Simulation summary

We ran DFT-r2SCAN on Sn6NpLa in P4/mmm, #123 and found that its mean atomic volume is 26.8 Å³/atom. We ran DFT-r2SCAN on Sn7Cu4Ca3 in C2/m, #12 and found that its mean atomic volume is 22.4 Å³/atom. When Y3Au3Al8 in C2/m is calculated with DFT-r2SCAN, the mean atomic volume is 19.0 Å³/atom. We ran DFT-r2SCAN on NpCuTlS3 in Cmcm, #63 and found that its mean atomic volume is 23.9 Å³/atom.